[r²SCAN] RuNi2Al3 [P-3m1, #164], silicon substituting for aluminum (SiAl) (next to 6 Ni and 2 Ru), substituted fraction x = 1/18: density of states within about 0.4 eV of the Fermi energy = 0.493 states/eV per atom
[HSE06] Ni2AuSn4(11-20) surface [R-3m, #166], t_film = 6.3 Å: work function φ = 4.4 eV
[SOGGA] Ti4NiCo [P4/mmm, #123]: total magnetic moment per atom = 0.1 μB per atom
[r²SCAN] In2SbTe [P4/mmm, #123]: density of states within about 0.2 eV of the Fermi energy = 0.304 states/eV per atom, average v_F = 10.61 10⁵ m/s
[PET-OMAD-S (machine-learned potential)] RuRh4Pt7 [P-3m1, #164]: c44 = 96.77 GPa, Hill-averaged Poisson ratio = 0.323
[r2SCAN+rVV10] K2MnSe2 [Ibam, #72], zinc substituting for manganese (ZnMn), substituted fraction x = 1/6 (remark: not the ground state): total spin magnetic moment of the cell = 25 μ_B, max. atomic spin moment m_s = 4.413 μ_B
[r2SCAN-L] YScAuAg [P4mm]: theoretical band-gap energy = 0.0 eV
[PBEsol] CaRuGa2 [Pnma], (001) surface, 8.8 Å film: density of states within about 0.2 eV of the Fermi energy = 0.611 states/eV per atom